First-principles data

V_O near the a-ZrO₂/a-Al₂O₃ interface, 1.9 Å into the amorphous Al2O3 from interface 1, total charge 0, reaction: the O vacancy + H2 → 2 H on its cations
functional: r2SCAN
remark: one path at one site in one model; only H's modes are counted; not checked against measurements
zero-point energy correction to the forward activation energy, with hydrogen: -0.020 eV
zero-point energy correction to the forward activation energy, with deuterium: -0.014 eV
ZPE correction to the reverse activation energy (H): -0.071 eV
ZPVE correction to the reverse reaction barrier with D: -0.050 eV
ZPE correction to the reaction energy (H): 0.051 eV
ZPE correction to the reaction energy (D): 0.036 eV

SiO₂ on Si(001), model 3, Si dangling bond (backed by three Si, a centre of the Pb family) near the interface, 0.9 Å into the Si from interface 1, total charge 0, reaction: Si-H + HF → Si-F + H2
functional: r2SCAN
remark: one path at one site in one model; the products have a lower arrangement; only H's modes are counted; not checked against measurements
zero-point energy correction to the forward activation energy, with hydrogen: -0.128 eV
zero-point energy correction to the forward activation energy, with deuterium: -0.091 eV
ZPE correction to the reverse activation energy (H): -0.016 eV
ZPVE correction to the reverse reaction barrier with D: -0.011 eV
ZPE correction to the reaction energy (H): -0.113 eV
ZPE correction to the reaction energy (D): -0.080 eV

intact Ge–O bond near the interface between GeO₂ and Ge(001), 1.4 Å into the amorphous GeO2 from interface 1, total charge 0, reaction: among the atoms of Ge-O + H2O, a step that breaks Ge-O and O-H and forms Ge-O and O-H
functional: r2SCAN
remark: one path at one site in one model; a more direct path may be much lower; more than one step, with one saddle converged; only H's modes are counted; not checked against measurements
zero-point energy correction to the forward activation energy, with hydrogen: -0.145 eV
zero-point energy correction to the forward activation energy, with deuterium: -0.102 eV
ZPE correction to the reverse activation energy (H): -0.134 eV
ZPVE correction to the reverse reaction barrier with D: -0.095 eV
ZPE correction to the reaction energy (H): -0.011 eV
ZPE correction to the reaction energy (D): -0.008 eV

As_2O≡Ga• defect near the interface of Al₂O₃ on cation-ended In₀.₅Ga₀.₅As(001), 0.5 Å into the In0.5Ga0.5As from interface 1, the upper cation-terminated (001) face of In0.5Ga0.5As against Al2O3, total charge 0, reaction: Ga• + HF → Ga-F + H
functional: r2SCAN
remark: one path at one site in one model; the released atom ends up bonded, not free; an end point may not be fully relaxed; more than one step, with one saddle converged; the path dips below its start; the reactants have a lower arrangement; only H's modes are counted; not checked against measurements
zero-point energy correction to the forward activation energy, with hydrogen: -0.210 eV
zero-point energy correction to the forward activation energy, with deuterium: -0.149 eV
ZPE correction to the reverse activation energy (H): -0.116 eV
ZPVE correction to the reverse reaction barrier with D: -0.082 eV
ZPE correction to the reaction energy (H): -0.094 eV
ZPE correction to the reaction energy (D): -0.067 eV

reaction Ru(C2H5)Cp(CO)2* + O* → Ru(C2H5)Cp(CO)* + CO2* on Ru(0001) precovered with 7.5 O per nm², slab cell with a surface area of 1.59 nm²
functional: rev-vdW-DF2
remark: the barrier may be far too high, as the path may not begin at the reactant's lowest pose; the barrier may be too low, as DFT didn't follow the whole path
E_ZPE(TS) − E_ZPE(IS): -0.04 eV

O vacancy near the interface of amorphous SiO₂ on single-layer MoS₂, 4.5 Å into the amorphous SiO2 from interface 1, total charge 0, reaction: Si-Si + a free H atom → Si• + H-Si, or a bridge of H
functional: r²SCAN+rVV10
remark: one path at one site in one model; may include a change elsewhere in the stack; the start was held apart, and is no minimum; a doubtful saddle; no saddle lies above both ends; only H's modes are counted; not checked against measurements
zero-point energy correction to the forward activation energy, with hydrogen: 0.000 eV
zero-point energy correction to the forward activation energy, with deuterium: 0.000 eV
ZPE correction to the reverse activation energy (H): -0.182 eV
ZPVE correction to the reverse reaction barrier with D: -0.129 eV
ZPE correction to the reaction energy (H): 0.182 eV
ZPE correction to the reaction energy (D): 0.129 eV

unsaturated bond on a C atom bonded to three Si atoms, close to the interface of SiO₂ on the polar faces of 4H-SiC, model 3, 0.8 Å into the 4H-SiC from interface 2, the C face, (000-1), of 4H-SiC against SiO2, total charge 0, reaction: C-H → bare C + H on a nearby anion
functional: r2SCAN
remark: one path at one site in one model; the end is hardly a minimum; only H's modes are counted, with one too many at the saddle; the same calculation in HSE06 missed its lab check
zero-point energy correction to the forward activation energy, with hydrogen: -0.003 eV
zero-point energy correction to the forward activation energy, with deuterium: -0.002 eV
ZPE correction to the reverse activation energy (H): -0.016 eV
ZPVE correction to the reverse reaction barrier with D: -0.011 eV
ZPE correction to the reaction energy (H): 0.013 eV
ZPE correction to the reaction energy (D): 0.009 eV

N vacancy near the Si₃N₄/polar-Al₀.₂₅Ga₀.₇₅N interfaces, 2.3 Å into the amorphous Si3N4 from interface 2, the N face, (000-1), of Al0.25Ga0.75N against Si3N4, total charge +2, reaction: H in the N vacancy → the vacancy + H on a nearby anion
functional: r2SCAN
remark: one path at one site in one model; only H's modes are counted; not checked against measurements
zero-point energy correction to the forward activation energy, with hydrogen: -0.073 eV
zero-point energy correction to the forward activation energy, with deuterium: -0.052 eV
ZPE correction to the reverse activation energy (H): -0.152 eV
ZPVE correction to the reverse reaction barrier with D: -0.107 eV
ZPE correction to the reaction energy (H): 0.078 eV
ZPE correction to the reaction energy (D): 0.055 eV

Si dangling bond back-bonded to three Si atoms near the HfO₂/Si(001) interface, 0.6 Å into the Si from interface 1, the upper (001) face of Si against HfO2, total charge +1, reaction: Si-H → bare Si + H in a nearby bond
functional: r2SCAN
remark: one path at one site in one model; only H's modes are counted; the same calculation in HSE06 missed its lab check
zero-point energy correction to the forward activation energy, with hydrogen: -0.067 eV
zero-point energy correction to the forward activation energy, with deuterium: -0.047 eV
ZPE correction to the reverse activation energy (H): -0.054 eV
ZPVE correction to the reverse reaction barrier with D: -0.038 eV
ZPE correction to the reaction energy (H): -0.013 eV
ZPE correction to the reaction energy (D): -0.009 eV

S vacancy near the interface of amorphous HfO₂ on single-layer WS₂, 1.5 Å into the monolayer WS2 from interface 2, total charge +1, reaction: H in the S vacancy → the vacancy + H on a nearby anion
functional: r²SCAN+rVV10
remark: one path at one site in one model; the products have a lower arrangement; only H's modes are counted; not checked against measurements
zero-point energy correction to the forward activation energy, with hydrogen: 0.006 eV
zero-point energy correction to the forward activation energy, with deuterium: 0.004 eV
ZPE correction to the reverse activation energy (H): -0.118 eV
ZPVE correction to the reverse reaction barrier with D: -0.084 eV
ZPE correction to the reaction energy (H): 0.124 eV
ZPE correction to the reaction energy (D): 0.088 eV

Si dangling-bond defect of the Si_2O≡Si type near the interface of HfSiO₄ on Si(001), 0.7 Å into the Si from interface 1, the upper (001) face of Si against HfSiO4, total charge +1, reaction: Si-H + H on an anion → bare Si + H2
functional: r2SCAN
remark: one path at one site in one model; the reactants have a lower arrangement; only H's modes are counted, with one too many at the saddle; the same calculation in HSE06 missed its lab check
zero-point energy correction to the forward activation energy, with hydrogen: -0.110 eV
zero-point energy correction to the forward activation energy, with deuterium: -0.078 eV
ZPE correction to the reverse activation energy (H): 0.051 eV
ZPVE correction to the reverse reaction barrier with D: 0.036 eV
ZPE correction to the reaction energy (H): -0.161 eV
ZPE correction to the reaction energy (D): -0.114 eV

reaction Ru(acac)2(CO)2* → Ru(acac)2(CO)* + CO* on Al-terminated RuAl(100), acac: acetylacetonate
functional: rev-vdW-DF2
remark: the barrier may be far too high, as the path may not begin at the reactant's lowest pose
E_ZPE(TS) − E_ZPE(IS): -0.07 eV

Ge dangling-bond defect (three Si nearest neighbors) near the interface of SiO₂ with (001)-oriented relaxed Si₀.₇₅Ge₀.₂₅, 0.5 Å into the Si0.75Ge0.25 from interface 2, total charge +1, reaction: Ge-H + H on an anion → bare Ge + H2
functional: r2SCAN
remark: one path at one site in one model; may include a change elsewhere in the stack; only H's modes are counted; the same calculation in HSE06 missed its lab check
zero-point energy correction to the forward activation energy, with hydrogen: -0.137 eV
zero-point energy correction to the forward activation energy, with deuterium: -0.097 eV
ZPE correction to the reverse activation energy (H): -0.015 eV
ZPVE correction to the reverse reaction barrier with D: -0.010 eV
ZPE correction to the reaction energy (H): -0.122 eV
ZPE correction to the reaction energy (D): -0.087 eV

a regular Si-O bond near the interface of amorphous SiO2 on β-Ga2O3(-201), 1.7 Å into the amorphous SiO2 from interface 1, total charge 0, reaction: Si-O + a free H atom → Si• + H-O
functional: r2SCAN
remark: one path at one site in one model; the bonds that change differ from those named; an end point may not be fully relaxed; a higher saddle may be missing; more than one step, with one saddle converged; the path dips below its start; the path dips below its end; the reactants have a lower arrangement; only H's modes are counted; not checked against measurements
zero-point energy correction to the forward activation energy, with hydrogen: -0.025 eV
zero-point energy correction to the forward activation energy, with deuterium: -0.017 eV
ZPE correction to the reverse activation energy (H): -0.194 eV
ZPVE correction to the reverse reaction barrier with D: -0.137 eV
ZPE correction to the reaction energy (H): 0.170 eV
ZPE correction to the reaction energy (D): 0.120 eV

a Ge dangling bond (backed by two Ge and one O) near the interface of Al2O3 on Ge(001), 0.9 Å into the Ge from interface 1, the upper (001) face of Ge against Al2O3, total charge +1, reaction: Ge-H → bare Ge + H in a nearby bond
functional: r2SCAN
remark: one path at one site in one model; the bonds that change differ from those named; an end point may not be fully relaxed; only H's modes are counted; not checked against measurements
zero-point energy correction to the forward activation energy, with hydrogen: -0.063 eV
zero-point energy correction to the forward activation energy, with deuterium: -0.045 eV
ZPE correction to the reverse activation energy (H): -0.052 eV
ZPVE correction to the reverse reaction barrier with D: -0.037 eV
ZPE correction to the reaction energy (H): -0.011 eV
ZPE correction to the reaction energy (D): -0.008 eV

SiO₂/Si₀.₅Ge₀.₅(001) strained to Si, Si dangling bond (backed by two Si and one Ge, a centre of the Pb family) near the interface, 0.9 Å into the Si0.5Ge0.5 from interface 1, total charge 0, reaction: Si-H + HF → Si-F + H2
functional: r2SCAN
remark: one path at one site in one model; the products have a lower arrangement; only H's modes are counted; not checked against measurements
zero-point energy correction to the forward activation energy, with hydrogen: -0.128 eV
zero-point energy correction to the forward activation energy, with deuterium: -0.090 eV
ZPE correction to the reverse activation energy (H): -0.009 eV
ZPVE correction to the reverse reaction barrier with D: -0.007 eV
ZPE correction to the reaction energy (H): -0.118 eV
ZPE correction to the reaction energy (D): -0.084 eV

As dangling-bond defect (two Ga back bonds) in the near-interface region of the Al₂O₃/GaAs(001) stack with As-terminated GaAs, 0.7 Å into the GaAs from interface 1, the upper As-terminated (001) face of GaAs against Al2O3, total charge -1, reaction: As-H + H in a bond of the channel → bare As + H2
functional: r2SCAN
remark: one path at one site in one model; the bonds that change differ from those named; the H2 is bound to the site; an end point may not be fully relaxed; more than one step, with one saddle converged; the path dips below its end; only H's modes are counted, with one too many at the saddle; not checked against measurements
zero-point energy correction to the forward activation energy, with hydrogen: -0.049 eV
zero-point energy correction to the forward activation energy, with deuterium: -0.035 eV
ZPE correction to the reverse activation energy (H): -0.083 eV
ZPVE correction to the reverse reaction barrier with D: -0.059 eV
ZPE correction to the reaction energy (H): 0.034 eV
ZPE correction to the reaction energy (D): 0.024 eV